Be<sub>2</sub>Si<sub>2</sub>As<sub>3</sub>P (C2, #5); r²SCAN; formation energy per atom: -0.33 eV/atom
tungsten telluride (WTe<sub>2</sub>) (R3m, #160); HSE06+D3; formation energy per atom: -0.12 eV/atom [expt.: WTe2 (Pmn21): formation enthalpy -38 kJ/mol, or -0.131 eV/atom (single crystal, 298.15 K, fluorine combustion calorimetry)]
Co-Pt compound Co<sub>3</sub>Pt<sub>5</sub> (Cmmm, #65); r²SCAN; formation energy per atom: -0.13 eV/atom
Tm-Pd-Al compound TmPdAl (Pnma, #62); r²SCAN; formation energy per atom: -0.95 eV/atom
potassium sodium titanium oxide (KNaTiO<sub>3</sub>) (C2/c, #15); HSE; formation energy per atom: -2.54 eV/atom
yttrium zinc silicide (YZnSi) (P6<sub>3</sub>/mmc, #194); r²SCAN; formation energy per atom: -0.72 eV/atom
copper manganese oxide (Cu<sub>7</sub>Mn<sub>11</sub>O<sub>24</sub>) (P1, #1); r²SCAN+U; formation energy per atom: -1.58 eV/atom
tantalum tungsten sulfide (TaWS<sub>4</sub>) (P-6m2, #187); optB86b-vdW; formation energy per atom: -1.00 eV/atom